Simulation summary

non-crystalline HfO2 carrying 6.7 OH per nm² of surface, surface Hf atom (bonded to 6 O, and to I of the adsorbate; 3.3 Å below the adsorbate-free surface's top heavy atom) beside intact adsorbed EtI, coverage 0.84 per nm² / PBEsol ΔSCF on r²SCAN+rVV10 geometries (remark: its lab check passed, but had no case like this; one small patch, and a learned potential made the glass; less sure for a transition metal in a compound) / core-level Hf 4f7/2 binding-energy shift (relative to the substrate's own line) 0.21 eV